Simulation summary

Task: estimate the DFT-LDA result for ordered W$_{0.5}$Mo$_{0.5}$ (space group Imma) (initial structure: Imma).
Answer: density of states within about 0.2 eV of the Fermi energy 0.534 states/eV per atom and ⟨v$_{F}$⟩ 7.591 10⁵ m/s

Task: estimate the DFT (PBE) result for Mg1 O3 Si1 (space group R3c).
Answer: a-axis length 4.877 Å, cell length c 12.57 Å, mass per unit volume 3.863 g/cm3, mean nearest-neighbour distance 1.820 Å, shortest O–neighbor distance in the first coordination shell 1.771 Å and distance from O to its farthest first-shell neighbor 2.138 Å
As measured, Mg1 O3 Si1 (enstatite, Pbca) has a density of 3190 kg/m³.

Q: What does DFT (PBEsol) give for fluorite-type AuIn$_{2}$ (+1% isotropic strain within the (001) plane)?
A: The density of states within about 0.2 eV of the Fermi energy is 0.351 states/eV per atom, the ⟨v$_{F}$⟩ is 11.31 10⁵ m/s, the strain energy per atom is 1.242 meV per atom and the mean in-plane stress (negative in compression) is 0.963 GPa.

Q: What does DFT (PBEsol) give for intermetallic Mn$_{2}$Pt$_{3}$Ni$_{3}$ (space group P4mm)?
A: The ΔE$_{f}$ is -0.19 eV/atom.

Q: What does HSE06@PBE give for KLaAl2As2 (space group Pm) (remark: doubtful: the step to a band edge, which was taken from another method's bands, may not hold here)?
A: The calculated minimum direct energy gap is 0.432 eV.

Task: estimate the DFT (PBEsol) result for bixbyite Y$_{2}$O$_{3}$.
Answer: average electron effective mass 0.52 m_0

Task: estimate the DFT-LDA result for LiCu2P2 (space group I4/mmm) (+2.4% uniaxial strain along [001]).
Answer: calculated band-gap energy 0.00 eV

Task: estimate the DFT-LDA result for TiNbN2 (space group P4/mmm).
Answer: density of states within about 0.2 eV of the Fermi energy 0.423 states/eV per atom and ⟨v$_{F}$⟩ 8.507 10⁵ m/s

Task: estimate the optB88-vdW result for WMoTe4 (space group Pmma).
Answer: direction-averaged hole mass m$_{h}$ (harmonic mean) 1.277 m_0, G$_{Hill}$ 23.56 GPa, Young's modulus E in the Hill approximation 58.44 GPa and Hill-averaged Poisson ratio 0.240

Q: What does PET-OMat-S (machine-learned potential) give for intermetallic Ni$_{2}$RhAl$_{3}$ (space group P4/mmm)?
A: The ΔE$_{f}$ is -0.78 eV/atom.

Task: estimate the DFT-LDA result for dyscrasite (Ag$_{3}$Sb) (space group Pmm2) ([001]–[010] shear strain: +1.5%).
Answer: density of states within about 0.2 eV of the Fermi energy 0.271 states/eV per atom, ⟨v$_{F}$⟩ 9.838 10⁵ m/s, strain energy per atom 0.401 meV per atom and shear component of the stress tensor 0.476 GPa

Task: estimate the PBEsol+SOC result for SnCdS2 (space group P4/mmm).
Answer: density of states within about 0.2 eV of the Fermi energy 0.195 states/eV per atom and ⟨v$_{F}$⟩ 6.425 10⁵ m/s

Task: estimate the HSE03 result for Hf4Cr3N7 (space group C2/m).
Answer: calculated band-gap energy 0.00 eV

Task: estimate the LDA (VWN) result for intermetallic TiTa$_{5}$Pt$_{6}$ (space group P2/m) (pressurized to 12 GPa).
Answer: calculated band-gap energy 0.00 eV

Task: estimate the DFT (PBE) result for ordered CdS$_{0.5}$Se$_{0.5}$ (space group P3m1) (under uniaxial strain of +2% in the [0001] direction).
Answer: lowest optical phonon frequency at Γ (imaginary shown as negative) 37.95 1/cm

Q: What does r2SCAN meta-GGA give for Sc2InAl3N6 (space group Cm) (-4.5% biaxial strain in the (001) plane) (remark: doubtful)?
A: The direction-averaged hole mass m$_{h}$ (harmonic mean) is 0.814 m_0.